LAK on r²SCAN geometries run on amorphous-phase InGaZnO4, H atom (of a hydroxyl; nearest O at 0.970 and 2.23 Å; its O has Zn at 2.00 Å (which has 4 O), In at 2.17 Å (5 O)) at interstitial H (charge +1; as a hydroxyl; nearest metals Zn at 2.4 Å, Ga at 2.5 Å, In at 2.8 Å, In at 2.9 Å and Zn at 2.9 Å) (remark: such values missed their lab check, which had only other elements; a learned potential made the glass; includes a lasting rearrangement of the glass) finished: quadrupole coupling C_Q of ²H = 0.285 MHz, field-gradient asymmetry η = 0.02